As3Be2Ge2P in C2, hole carriers
functional: HSE06 with spin–orbit coupling
Seebeck coefficient at 900 K and a carrier concentration of 1e+18 cm⁻³: 612 μV/K
Seebeck coefficient at 900 K and a carrier concentration of 1e+19 cm⁻³: 416 μV/K
Seebeck coefficient at 900 K and a carrier concentration of 1e+20 cm⁻³: 234 μV/K
Seebeck coefficient at 900 K and a carrier concentration of 1e+21 cm⁻³: 97 μV/K